First-principles data

At the LAK + defect scattering theory level, Hf on Al's site in Al [Fm-3m] shows a dρ_0/dc (c → 0) of 6.17 μΩ cm per at.%.

According to r2SCAN+rVV10, the reaction H2(g) + CH3* → H* + CH4(g) (exchange with a surface group; the molecule's H atom bonds to the surface group's C atom, and the rest of the molecule stays on the surface) at a surface Ga atom on otherwise clean GaAs(001)-c(4×4)α (a neighbouring As bears H, the dimer is the middle one of its block, 1.28 nm² cell) has a ZPE correction to the activation barrier, relative to the adsorbed state of 0.02 eV, a zero-point energy correction to the transition-state energy relative to the separated reactants of 0.07 eV, a ΔE_ZPE of adsorption, prior to reaction of 0.05 eV and a zero-point energy correction to the reaction energy from the separated reactants to the separated products of 0.15 eV.

According to HSE06 on r2SCAN+rVV10 geometries, an unsupported (001) nanosheet comprising 2 cationic layers of orthorhombic Pca21-HfO₂ (polar axis ∥ c, bare, relaxed in-plane cell, as-cut areas, +/− faces defined by as-cut P) (remark: not checked against measurements; the film left that phase as it relaxed, and what it became depends on the search) has a slab energy in excess of the bulk crystal divided by the total area of both surfaces of 0.668 J m-2, a relative energy with the bulk monoclinic (P21/c) phase set to zero of 619.0 meV per cation and a vacuum level difference between the polar faces (positive minus negative) of 0.00 eV.

According to HSE06 on r2SCAN geometries, an extra indium atom in amorphous SiOₓ where x = 1.5 (q = 0, average of the lowest-energy sites of the cells) (remark: not checked against measurements; the glass is a bond-switching model) has a solution energy relative to an isolated In atom of -0.43 eV.

According to r2SCAN, a native carbon interstitial complexed with boron substituting for silicon (Cᵢ–B_Si) in 4H-CSi (4H, q = +1, Cs symmetry) has a minimum B-C bond distance at the defect site of 1.455 Å and a net spin magnetic moment of 0 Bohr magnetons.

At the detailed balance with unit sticking on r2SCAN+rVV10//rev-vdW-DF2 level, CO adsorbed on the Co/Si-terminated CoSi₂(110) surface (remark: the same calculation in rev-vdW-DF2 missed its lab check on binding energies) shows a base-10 logarithm of the desorption rate constant in s⁻¹ at 200 °C of -3.2, a base-10 logarithm of the desorption rate constant in s⁻¹ at 300 °C of 0.1 and a base-10 logarithm of the desorption rate constant in s⁻¹ at 400 °C of 2.4.

According to LDA on r2SCAN+rVV10 geometries, a shorted MIM capacitor with a wurtzite GaN(0001) dielectric and Cr(110) electrodes (8 cation planes thick, bcc Cr strained to fit the film, single domain) (remark: the same calculation in r2SCAN+rVV10 missed its lab check; an interface reacted; sensitive to spin; carriers spilled into the film in r2SCAN+rVV10, so barriers and fields reflect a pinned band edge, not the interface; includes any change in the interface's bonding) has a change in the interfacial barrier EC − EF on ferroelectric switching (P away from minus toward the electrode) of -1.40 eV.

At the transition-state theory on r2SCAN+rVV10 level, the reaction [C5H6O2]H* + Ti(NMe2)4 → [C5H6O2]Ti(NMe2)3* + HNMe2 (Ti(NMe2)4 = tetrakis(dimethylamido)titanium) at a full inhibitor layer of acetylacetone (enol) (bound by Hacac → C5H7O2* + ½ H2; 2.5 per nm²), less one molecule per cell, on bare Ru(0001) (1.57 nm² cell, gas at 10 Pa) (remark: not checked against measurements; with estimated vibrations) shows a base-10 logarithm of the Arrhenius A factor for reaction from the adsorbed precursor state in s⁻¹ at 250 °C of 8.1, a lg(k/s⁻¹) for the reaction starting from the adsorbed state, 250 °C of 10.2, a decadic logarithm of the reverse reaction rate constant, k in s⁻¹, at 250 °C of 10.1 and a log10 of the reaction probability per impingement at T = 250 °C of -0.4.

According to r2SCAN+rVV10, NH adsorbed on bare Ir(111) (coverage 0.98 per nm², intact) has a net Bader charge of the adsorbate of -0.56 e, a Φ(with adsorbate) − Φ(without adsorbate) of -0.41 eV and an adsorbate magnetic moment, Hirshfeld spin analysis, magnitude of 0.00 Bohr magnetons.

At the ωB97X-D3(BJ) level, gaseous TeF4⁺ (doublet, cation of: tellurium tetrafluoride) shows a zero-point energy EZP of 0.234 eV, a min. harmonic vib. freq. of 121 cm^-1 and a highest ν_harm of 779 cm^-1.

At the rev-vdW-DF2 level, MoBr₄ adsorbate on Mo₃Si(110), Si-terminated shows a d_min(Mo_ads-Mo_surf) of 2.40 Å, a nearest-neighbour Mo_ads–Si_surf distance of 2.55 Å, a nearest-neighbour Br_ads–Mo_surf distance of 2.73 Å, a nearest-neighbour Br_ads–Si_surf distance of 2.53 Å and a longest Mo–Br bond in the adsorbed species of 2.67 Å.

According to r2SCAN-D4//ωB97X-D3(BJ), the gas-phase ion-pair formation e⁻ + SH(OiPr) → SH⁻ + OiPr⁺ (rearranged) + e⁻ (remark: not checked against measurements) has a minimum energy thermochemically required for the reaction at 0 K of 5.87 eV.